crystal  space group  case  theory  remark  calculated energy gap [eV]  measured
cesium bismuth bromide  No. 164  -3% equibiaxial strain in (0001)  evGW0@r2SCAN  doubtful: the step to a band edge, which was taken from another method's bands, may not hold here  4.34  unstrained Cs3Bi2Br9 (P-3m1): band gap = 2.5 eV
BeAg2SnS4  I-4  -  B1WC  -  2.00  -
TiBa2S2Te2  No. 139  lattice fixed to that of Ba2ZrS2Te2  PBEsol+DMFT  -  0.00  -
Ca4Sr2GeO8  No. 139  -  vdW-DF  -  2.26  -